Calculated properties

| Compound | Symmetry | Method | Remark | ΔH_mix relative to InSc₃O₆ (R3) and InAl₃O₆ (R3) [meV per atom] |
|---|---|---|---|---|
| InSc2AlO6 | R3 | r²SCAN | doubtful: it includes the strain energy of another functional's geometry | 17.40 |